First-principles data

Task: estimate the r2SCAN+U+rVV10 result for the O6PdV2(021) surface (C2/c).
Answer: specific surface energy 0.57 J/m2

Task: estimate the r²SCAN result for the Pd4Se(112) surface (P-421c).
Answer: specific surface energy 1.12 J/m2

Task: estimate the r²SCAN result for the CuGaSeTe(11-1) surface (Cc).
Answer: specific surface energy 0.42 J/m2

Task: estimate the r²SCAN result for the (01-12) surface of LiMgF3 (R3c).
Answer: specific surface energy 0.89 J/m2

Q: What does r2SCAN+rVV10 give for the N4TaZr4(100) surface (I4/m)?
A: The specific surface energy is 2.66 J/m2.

Task: estimate the r²SCAN result for the (21-30) surface of WFe2 (P63/mmc).
Answer: specific surface energy 3.02 J/m2

Q: What does r²SCAN give for the Ca5Ga6O14(111) surface (Cmc21)?
A: The specific surface energy is 1.10 J/m2.

Task: estimate the r²SCAN result for the AsBaKO4(210) surface (Pnma).
Answer: specific surface energy 0.52 J/m2

Task: estimate the r²SCAN result for the CdIn4Sb4Se(10-11) surface (R3m).
Answer: specific surface energy 0.53 J/m2

Q: What does r²SCAN give for the CGeZr3(130) surface (Cmcm)?
A: The specific surface energy is 1.73 J/m2.

Q: What does r²SCAN give for the HfPb7Sn8Te16(010) surface (P1)?
A: The specific surface energy is 0.19 J/m2.

Task: estimate the r²SCAN result for the delta-Al3Pd2(10-10) surface.
Answer: specific surface energy 1.57 J/m2

Task: estimate the r²SCAN result for the (30-31) surface of LaPt4Zn6 (P-6m2).
Answer: specific surface energy 1.23 J/m2

Q: What does r²SCAN give for the Mo9NiSi6(411) surface (I-42m) (nonmagnetic calculation)?
A: The specific surface energy is 2.49 J/m2.

Q: What does r²SCAN give for the C7PtSi4V20(112) surface (Cmm2)?
A: The specific surface energy is 2.67 J/m2.

Q: What does r²SCAN give for the Bi3InO16Ta4(04-1) surface (P1)?
A: The specific surface energy is 1.00 J/m2.